DFT (r2SCAN) run on HfV2Si6 (space group No. 21) finished: formation energy = -0.41 eV per atom
DFT-LDA run on MnCu8 (space group No. 139) (remark: not the ground state; doubtful: it includes the strain energy of another functional's geometry) finished: formation energy = 0.13 eV per atom
TM run on HgInPSe (space group No. 160) finished: formation energy = -0.16 eV per atom
r²SCAN+rVV10 run on Co3PtMn4 (space group Im-3m) finished: formation energy = -0.29 eV per atom
DFT (PBEsol) run on VPd2Zn (space group No. 123) finished: formation energy = -0.39 eV per atom
r²SCAN+SOC run on BAl3P2Sb2 (space group Cm) (remark: doubtful: it includes the strain energy of another functional's geometry) finished: formation energy = -0.16 eV per atom
hybrid DFT (HSE06) run on PbSi4O9 (space group C2) finished: formation energy = -2.59 eV per atom
rev-vdW-DF2 run on LiSeO3F (space group C2/m) (remark: doubtful: it includes the strain energy of another functional's geometry) finished: formation energy = -1.33 eV per atom
SevenNet-l3i5 (machine-learned potential) run on HgCu3S3Te (space group R3m) finished: formation energy = -0.11 eV per atom
DFT (r2SCAN) run on CuAlGaS3Br (space group No. 8) finished: formation energy = -0.96 eV per atom
rVV10 run on GeBi2STe3 (space group R3m) finished: formation energy = -0.26 eV per atom
hybrid DFT (HSE06) run on Sr2IrCu (space group No. 160) finished: formation energy = -0.14 eV per atom
DFT (PBEsol) run on CaTl2SiSe4 (space group No. 121) finished: formation energy = -0.79 eV per atom
r²SCAN+D4 run on I3F (space group No. 36) finished: formation energy = -0.68 eV per atom
PET-OMat-S (machine-learned potential) run on Mn4Al3Ge (space group No. 123) (remark: doubtful: it relaxed to a cell whose proportions differ from the given one's by over 8%) finished: formation energy = -0.20 eV per atom
SCAN run on Y2ScInN4 (space group Cmmm) (remark: doubtful: it includes the strain energy of another functional's geometry) finished: formation energy = -1.50 eV per atom
PET-MAD-S 1.6 (machine-learned potential) run on Ca4Se3Te (space group No. 139) finished: formation energy = -2.20 eV per atom
DFT (r2SCAN) run on Ti4NiZn (space group No. 123) finished: formation energy = -0.25 eV per atom
DFT-LDA run on SrCuSi (space group No. 194) finished: formation energy = -0.37 eV per atom
rSCAN run on In2Ga2N3As (space group No. 8) (remark: doubtful: it includes the strain energy of another functional's geometry) finished: formation energy = -0.14 eV per atom
MACE-MPA-0 (machine-learned potential) run on Sc2HfRh2 (space group No. 164) finished: formation energy = -0.75 eV per atom
optB88-vdW run on NbBSe (space group No. 166) (remark: doubtful: it includes the strain energy of another functional's geometry) finished: formation energy = -0.83 eV per atom
vdW-DF-cx run on BaMg2AuZn (space group No. 107) (remark: doubtful: it includes the strain energy of another functional's geometry) finished: formation energy = -0.38 eV per atom
mBEEF run on Ba3HfSn2O9 (space group P-3m1) finished: formation energy = -2.88 eV per atom
hybrid DFT (HSE06) run on BaCaO2 (space group No. 194) finished: formation energy = -2.70 eV per atom
optB88-vdW run on Na2ZnSnCl6 (space group No. 146) (remark: doubtful: it includes the strain energy of another functional's geometry) finished: formation energy = -1.56 eV per atom
hybrid DFT (HSE06) run on Pb3GeO (space group Imma) finished: formation energy = -0.11 eV per atom
DFT (r2SCAN) run on In5GaP5Sb (space group Pmm2) finished: formation energy = -0.33 eV per atom
DFT (PBEsol) run on Sr2CaPd3Si6 (space group No. 12) finished: formation energy = -0.65 eV per atom
MACE-MPA-0 (machine-learned potential) run on La2Sr2S3OCl2 (space group No. 6) finished: formation energy = -2.36 eV per atom
DFT-LDA run on thortveitite-type In2Si2O7 (remark: doubtful: it includes the strain energy of another functional's geometry) finished: formation energy = -2.61 eV per atom
MACE-MPA-0 (machine-learned potential) run on Ga2AlP2Sb (space group No. 44) finished: formation energy = -0.35 eV per atom